Calculated properties

Crystal	Space group	Case	Method	Remark	Result
polar orthorhombic (Pca21) HfO2 with La on 6.25% of the cation sites and compensating vacancies on 1.56% of the O sites	-	stress-free, one quasi-random Hf30La2O63 cell, uniform polarization reversal with the polar and spacer layers swapping roles	DFT (PBEsol)	the same calculation in r2SCAN+rVV10 missed its lab check; another path to the same state is lower; real films switch at far lower fields	Ec,int from the path's maximum slope, forward direction 14.4 MV/cm; Ec,int from the path's maximum slope, backward direction 10.4 MV/cm
beta-Ga2O3	C2/m	vacancy on O's site, fourfold O site, charge +2, no free-carrier scattering, 1e20 defects/cm³, axes b < c < a	PBEsol (partly with r²SCAN force constants) + T-matrix and Boltzmann transport	the same calculation in r2SCAN missed its lab check on dopants that give free carriers; the defect's scattering is probably a little low; a lower structure may have been missed; this charge state may not be the stable one	lattice thermal conductivity κ_lat in the [100] direction at 300 K 10.6 W m-1 K-1; κL along b at 300 K 17.0 W m-1 K-1; lattice thermal conductivity perpendicular to the ab plane at 300 K 14.1 W m-1 K-1